First-principles data

Calculations on α-SSn with optB86b-vdW yield a theoretical density of 5.13 g/cm³ and an energy relative to competing phases of -120 meV/atom. In experiments on it, the density is 5.197 g/cm³ (herzenbergite, calculated from cell, X-ray).

With r2SCAN+U, we obtain for CuTiCl2F4 (I-4m2) (remark: the magnetic order is undecided) a net spin moment of 0.13 μB per atom.

With G0W0@r2SCAN, before the exciton, we obtain for K2LiAlH6 (R-3m) a calculated G₀W₀ quasiparticle gap (excitonic effects neglected) of 5.33 eV.

Calculations on the lutetium aluminum oxide Lu3AlO6 (R3) with r2SCAN yield a theoretical density of 8.93 g/cm³, an energy relative to competing phases of 120 meV/atom and a cohesive energy Ec of 6.98 eV per atom.

With r2SCAN, we obtain for YTl3 (P63/mmc) a ΔEf of -0.24 eV per atom.

Calculations on the lanthanum tungsten ruthenium germanide LaWRu4Ge3 (P4/mmm) with r2SCAN yield a calculated band gap of 0.00 eV.

With r2SCAN+rVV10, we obtain for NaAuS (Cmme) a ΔEf of -0.73 eV per atom.

Calculations on Ca2Sc3Ge2Si2 (P21/c) with PBE yield a calculated band gap of 0.00 eV.